DFT results

Formula & Symmetry & Theory & Result \\
\hline
FeCr(BO3)2 & R-3 & r2SCAN & density 4.26 g/cm³; energy above competing phases -1 meV/atom; cohesive energy 6.08 eV/atom \\
niobium oxide trifluoride & Cmcm & r2SCAN & net magnetic moment 0.0 μB per atom \\